Computed values

Task: estimate the HSE06-D3(BJ)//r2SCAN+rVV10 result for the etch step (*CH2)(*O)2SiF + HF(g) + H2O(g) → (*CH2)(*O)SiF2 + *OH + H2O(g) (HF breaking the Si-O back bond, with H2O as the proton's relay; CH2 in place of one of the site's O neighbours) on (101) surface of α-cristobalite SiO2 with a single-silanol density of 4.9 nm⁻² (simulation box with 1.63 nm² in-plane area).
Answer: calculated gap of the thin slab with its surface states (before the step) 7.75 eV, highest occupied level of the slab (before the step, relative to vacuum) -9.10 eV, lowest unoccupied level of the slab (before the step, relative to vacuum) -1.35 eV, calculated gap of the thin slab with its surface states (at the transition state) 7.14 eV, calculated gap of the thin slab with its surface states (after the step, with any gaseous product gone) 7.50 eV and highest occupied level of the slab (after the step, with any gaseous product gone, relative to vacuum) -8.91 eV